DFT results

| Formula | Symmetry | System | Functional | Calculated band gap [eV] |
|---|---|---|---|---|
| Sn2PbBaO6 | Amm2 | -0.5% biaxial strain in the (001) plane | HSE06 | 2.82 |